Formula  Space group  System  Method  Mean voltage for removing all the Li, by HSE06 with that share of exact exchange [V]
LiMnSiO4  #19  element: Li, share: 35  HSE06  5.04